{"compound": "transition state for the gas-phase ligand-exchange reaction SnCl2 + BBr3 → SnBrCl + BBr2Cl", "system": "singlet path, step 2 of 2", "method": "ωB97X-D3(BJ)", "interatomic distance R(Sn-Cl) for the bond cleaved during the reaction [Å]": 2.88, "tin-chlorine bond order from Mayer analysis for the bond that the reaction breaks": 0.27, "interatomic distance R(B-Br) for the bond cleaved during the reaction [Å]": 2.69, "boron-bromine bond order from Mayer analysis for the bond that the reaction breaks": 0.31, "r_Sn–Br (bond formed during the reaction) [Å]": 2.58, "Mayer bond order (MBO) of the Sn–Br bond created during the reaction": 0.80}
{"compound": "first-order saddle point on the gas-phase protolysis pathway from Sn(CH3O)3Cl + CH3OH to Sn(CH3O)4 + HCl", "system": "singlet path", "method": "ωB97X-D3(BJ)", "Sn-Cl distance (breaking bond) [Å]": 3.11, "Mayer bond order for the Sn-Cl bond being cleaved": 0.25, "H-O distance (breaking bond) [Å]": 1.35, "Mayer bond order for the H-O bond being cleaved": 0.26, "r(Sn–O) for the bond being formed [Å]": 2.00, "MBO of the forming Sn–O bond": 0.69}
{"compound": "the transition state of the gas-phase silylation SnCl4 + Si2Cl6 → Sn(SiCl3)Cl3 + SiCl4", "system": "singlet path", "method": "ωB97X-D3(BJ)", "Sn-Cl distance (breaking bond) [Å]": 2.65, "Mayer bond order for the Sn-Cl bond being cleaved": 0.44, "silicon–silicon separation in the breaking bond [Å]": 2.72, "Si-Si Mayer bond order (breaking bond)": 0.45, "r(Sn–Si) for the bond being formed [Å]": 2.94, "MBO of the forming Sn–Si bond": 0.41}
{"compound": "the product complex of the gas-phase ligand exchange SnCl4 + Ga(CH3)3 → Sn(CH3)Cl3 + Ga(CH3)2Cl", "system": "singlet", "method": "ωB97X-D3(BJ)", "interatomic distance R(Sn-Cl) for the bond cleaved during the reaction [Å]": 2.86, "tin-chlorine bond order from Mayer analysis for the bond that the reaction breaks": 0.33, "interatomic distance R(Ga-C) for the bond cleaved during the reaction [Å]": 4.36, "gallium-carbon bond order from Mayer analysis for the bond that the reaction breaks": 0.00, "r_Sn–C (bond formed during the reaction) [Å]": 2.10, "Mayer bond order (MBO) of the Sn–C bond created during the reaction": 1.09}